tetragonal AgMg2GaO4 in I-42m, #121
functional: r2SCAN
remark: without LO-TO splitting
highest zone-center phonon frequency: 651 cm⁻¹

trigonal Cd2OSe in P3m1, #156, at 1 GPa
functional: PET-MAD-S 1.6 (machine-learned potential)
lowest optical phonon at the zone centre (negative if imaginary): 38.91 cm⁻¹

trigonal MgHg2STe2 in P3m1, #156
functional: r2SCAN
lowest optical phonon at the zone centre (negative if imaginary): 17.93 cm⁻¹
mean lattice thermal conductivity at 300 K: 0.880 W/(m K)
lattice thermal conductivity across the c axis at 300 K: 1.104 W/(m K)
mean lattice thermal conductivity at 300 K with a single isotope of each element: 0.885 W/(m K)

orthorhombic Ga2TaNbO8 in Cmmm, #65
functional: PBEsol
hole mass (harmonic mean over directions): 1.756 m_e
shear modulus (Hill average): 99.43 GPa
Young's modulus (Hill average): 256.5 GPa
Poisson's ratio (Hill average): 0.290
longitudinal speed of sound in a polycrystal: 6.991 km/s

orthorhombic Li2H4O2BrI in Pmm2, #25, -1% uniaxial strain along [001]
functional: evGW@r2SCAN
calculated smallest direct gap: 7.266 eV

tetragonal Fe2RuIn3 in P4/mmm, #123
functional: HSE06
net magnetic moment: 0.99 μB per atom

orthorhombic HRhS2 in Pmn21, #31
functional: BEEF-vdW
hole mass (harmonic mean over directions): 1.106 m_e

orthorhombic MnAlSn in Pnma, #62, -0.8% biaxial strain in the (001) plane
functional: PBEsol+DMFT
largest lasting moment of a d shell in the paramagnet: 0.397 μB
largest instantaneous moment of a d shell: 1.921 μB